orthorhombic bismuth manganese trioxide (BiMnO₃) [No. 62] was studied in r2SCAN+U and HSE06, where its maximum polar-mode LO frequency ω_LO equals 661 cm^-1.
SrAt2 [P-3m1] was studied in r2SCAN+rVV10, where its specific isochoric heat capacity c_v at T = 298 K equals 0.146 J/(g K).